First-principles data

the aqueous cleavage of the Ti-O bond of Ti(OH)2F-OTi(OH)3 (a cluster model of TiO2) by HF2⁻, 3 further explicit waters, etchant at 1 mol/L, a path on which the metal first binds the new group
functional: r2SCAN-D4/SMD//B3LYP-D4
remark: this method missed its lab check; the metal has fewer neighbors than in many solids, so may react far more easily than its film; the metal may hold too few waters; ωB97M-V's barriers on metals are below measured ones; forms with a further bridge, which can be much lower, were left out
Gibbs free energy barrier at 25 °C (largest rise from the reactants or any preceding minimum): 55.2 kJ/mol
log10 of the Eyring rate constant per bond (s⁻¹) at 25 °C and 1 M etchant: 3.1

hydrolytic cleavage of the silicon–oxygen bond of the low-k organosilicate model compound Si(CH3)2(OH)-OSiH3 by H3O⁺ in aqueous acid, 3 further explicit waters, etchant at 1 mol/L, an alternative to the lowest path found, direct path with no adduct
functional: PBE0-D3(BJ)/SMD//B3LYP-D4
remark: this method missed its lab check; probably too high, as the hydronium must stay beside the bond
Gibbs free energy barrier at 25 °C (largest rise from the reactants or any preceding minimum): 105.2 kJ/mol

the aqueous oxidation of the Si-Si bond of Si(SiH3)2(OH)-SiH3 (a cluster model of silicon) by HO2⁻, 1 further explicit water, etchant at 1 mol/L, an alternative to the lowest path found, multistep oxidation
functional: ωB97M-V/C-PCM//B3LYP-D4
remark: this method missed its lab check; the vibrations don't confirm a saddle; with so few waters the separated reactants lie too high, so the etchant seems too reactive
Gibbs free energy barrier at 25 °C (largest rise from the reactants or any preceding minimum): 41.0 kJ/mol

the aqueous cleavage of the Si-N bond of Si(OH)3-NHSiH3 (a cluster model of silicon nitride) by HF, 3 further explicit waters, etchant at 1 mol/L, associative path
functional: DLPNO-CCSD(T)/CBS//B3LYP-D4 plus ωB97M-V/SMD solvation
remark: this method missed its lab check; ωB97M-V's Si-N barriers are far below those from measured etch rates
Gibbs free energy barrier at 25 °C (largest rise from the reactants or any preceding minimum): 53.7 kJ/mol
log10 of the Eyring rate constant per bond (s⁻¹) at 25 °C and 1 M etchant: 3.4

aqueous Si(OH)3-OSi(OH)3 + H2SO4 reaction (Si–O cleavage, SiO2 cluster model), 3 further explicit waters, etchant at 1 mol/L, its parts already together, associative path
functional: ωB97M-V/C-PCM//B3LYP-D4
remark: this method missed its lab check
Gibbs free energy barrier at 25 °C (largest rise from the reactants or any preceding minimum): 66.1 kJ/mol
per-bond log10 TST rate (rate in s⁻¹) for 1 M preassociated etchant at T = 25 °C: 1.2

acid hydrolysis of the Si–Si bond in the silicon cluster model SiH(SiH3)2-SiH3 by H3O⁺ in aqueous solution, 3 further explicit waters, etchant at 1 mol/L, direct path with no adduct
functional: LC-ωPBE-D3(BJ)/SMD//B3LYP-D4
remark: this method missed its lab check; probably too high, as the hydronium must stay beside the bond
Gibbs free energy barrier at 25 °C (largest rise from the reactants or any preceding minimum): 198.7 kJ/mol
log10 of the Eyring rate constant per bond (s⁻¹) at 25 °C and 1 M etchant: -22.0

Ge-H bond cleavage in Ge(SiH3)3-H (SiGe cluster model) by aqueous HF, 3 further explicit waters, etchant at 1 mol/L, direct path with no adduct
functional: ωB97M-V/SMD//B3LYP-D4
remark: this method missed its lab check; ωB97M-V's barriers for Ge and SiGe are far above those from measured etch rates
Gibbs free energy barrier at 25 °C (largest rise from the reactants or any preceding minimum): 149.2 kJ/mol
log10 of the Eyring rate constant per bond (s⁻¹) at 25 °C and 1 M etchant: -13.3
log k2 (Eyring, per bond, k2 in M⁻¹ s⁻¹, 25 °C, infinite dilution): -13.3

aqueous cleavage of the Si-C bond of Si(OH)3-C≡CH (a cluster model of a low-k film, as made or after a plasma) by HF2⁻, 3 further explicit waters, etchant at 1 mol/L, associative path
functional: ωB97M-V/SMD//B3LYP-D4
remark: this method missed its lab check; B3LYP-D4 and ωB97M-V disagree, so the saddle may be misplaced
Gibbs free energy barrier at 25 °C (largest rise from the reactants or any preceding minimum): 54.1 kJ/mol
log10 of the Eyring rate constant per bond (s⁻¹) at 25 °C and 1 M etchant: 3.3
log k2 (Eyring, per bond, k2 in M⁻¹ s⁻¹, 25 °C, infinite dilution): 3.3

aqueous cleavage of the Si-Si bond of SiH3-SiH3 (a cluster model of silicon) by HF with H3O⁺, 3 further explicit waters, etchant at 1 mol/L, its parts already together, direct path with no adduct
functional: r2SCAN-D4/SMD//B3LYP-D4
remark: this method missed its lab check
Gibbs free energy barrier at 25 °C (largest rise from the reactants or any preceding minimum): 133.5 kJ/mol
per-bond log10 TST rate (rate in s⁻¹) for 1 M preassociated etchant at T = 25 °C: -10.6

aqueous cleavage of the Sn-O bond of Sn(OH)3-OSn(OH)3 (a cluster model of SnO2) by oxalic acid, 3 further explicit waters, etchant at 1 mol/L, a path on which the metal first binds the new group
functional: ωB97M-V/SMD//B3LYP-D4
remark: this method missed its lab check; rough, as its top isn't a saddle; the metal has fewer neighbors than in many solids, so may react far more easily than its film; the metal may hold too few waters; ωB97M-V's barriers on metals are below measured ones; forms with a further bridge, which can be much lower, were left out
Gibbs free energy barrier at 25 °C (largest rise from the reactants or any preceding minimum): 54.9 kJ/mol
log10 of the Eyring rate constant per bond (s⁻¹) at 25 °C and 1 M etchant: 3.2

the aqueous cleavage of the Si-Si bond of SiF-Si across the dimer of a nine-atom cage cut from Si(100) and capped with H (a cluster model of silicon) by F⁻, 3 further explicit waters, etchant at 1 mol/L, an alternative to the lowest path found, associative path
functional: ωB97M-V/C-PCM//B3LYP-D4
remark: this method missed its lab check; rough, as a constrained structure stands in for a saddle
Gibbs free energy barrier at 25 °C (largest rise from the reactants or any preceding minimum): 40.5 kJ/mol

silicon nitride wet-etch step in which two HF molecules cleave the Si-N bond of the model cluster Si(NHSiH3)2(OH)-NHSiH3 in water, 3 further explicit waters, etchant at 1 mol/L, its parts already together, an alternative to the lowest path found, associative path
functional: PBE0-D3(BJ)/SMD//B3LYP-D4
remark: this method missed its lab check; the vibrations don't confirm a saddle; ωB97M-V's Si-N barriers are far below those from measured etch rates
Gibbs free energy barrier at 25 °C (largest rise from the reactants or any preceding minimum): 53.2 kJ/mol

aqueous-phase rupture of the Sn–O linkage by HF in a tin-oxo photoresist modeled as the cluster Sn(CH3)(OH)2-OSn(OH)2CH3, 3 further explicit waters, etchant at 1 mol/L, a path on which the metal first binds the new group
functional: ωB97M-V/SMD//B3LYP-D4
remark: this method missed its lab check; the metal has fewer neighbors than in many solids, so may react far more easily than its film; the metal may hold too few waters; ωB97M-V's barriers on metals are below measured ones; forms with a further bridge, which can be much lower, were left out
Gibbs free energy barrier at 25 °C (largest rise from the reactants or any preceding minimum): 46.9 kJ/mol
log10 of the Eyring rate constant per bond (s⁻¹) at 25 °C and 1 M etchant: 4.6

the aqueous cleavage of the Si-O bond of SiF3-OSi(OH)3 (a cluster model of SiO2) by water (helped by ethylenediamine), 3 further explicit waters, etchant at 1 mol/L, an alternative to the lowest path found, associative path
functional: ωB97M-V/C-PCM//B3LYP-D4
remark: this method missed its lab check
Gibbs free energy barrier at 25 °C (largest rise from the reactants or any preceding minimum): 41.7 kJ/mol

aqueous cleavage of the Si-O bond of Si(C3H7)(OH)2-OSiH3 (a cluster model of a low-k film or a silane's monolayer) by OH⁻, 3 further explicit waters, etchant at 1 mol/L, associative path
functional: ωB97M-V/SMD//B3LYP-D4
remark: this method missed its lab check
Gibbs free energy barrier at 25 °C (largest rise from the reactants or any preceding minimum): 60.2 kJ/mol
log10 of the Eyring rate constant per bond (s⁻¹) at 25 °C and 1 M etchant: 2.3
log k2 (Eyring, per bond, k2 in M⁻¹ s⁻¹, 25 °C, infinite dilution): 4.2

breaking of the Si-O bond in a cluster model of SiO2, Si(OH)3-OSi(OH)3, on reaction with F⁻ in the aqueous phase, 6 further explicit waters, etchant at 1 mol/L, associative path
functional: LC-ωPBE-D3(BJ)/SMD//B3LYP-D4
remark: this method missed its lab check
Gibbs free energy barrier at 25 °C (largest rise from the reactants or any preceding minimum): 60.4 kJ/mol
log10 of the Eyring rate constant per bond (s⁻¹) at 25 °C and 1 M etchant: 2.2